Simulation summary

1. zinc blende AlSb, point defect Cd(Al): r2SCAN+rVV10 (remark: this charge state isn't settled) distance between Cd and its nearest neighbor Sb in the 0 charge state 2.67 angstrom, displacement of Cd from the lattice site in charge state 0 0.25 angstrom